DFT results

DD-RSH-CAM gives interstitial H in Zr3O3N2 (Cmcm) (remark: further charges may be stable) a transition level ε(+1/−1) measured from the VBM of 3.41 eV and a transition level ε(+1/−1) measured down from the CBM of 1.41 eV.

DFT (r2SCAN) predicts that Ge and Mn on each other's sites in Mn3GeC (I4/mcm) (charge: 0) has a close anti-site pair energy of 3.34 eV.

DFT (r2SCAN) predicts that FeAlSi2 (1 1 1) (Cmcm) (terminated by Si over Al) has a work function of 4.4 eV.

r2SCAN with HSE06 band edges predicts that a Ge-site vacancy in Cu2ZnGeSe2S2 (Pmn2_1) (at the chemical potential limit most favorable to the defect) has a ΔE_f(q = +2) with the Fermi energy at the VBM of 2.80 eV, a ΔE_f(q = -3) with the Fermi energy at the VBM of 6.30 eV and a ΔE_f(q = -4) with the Fermi energy at the VBM of 8.34 eV.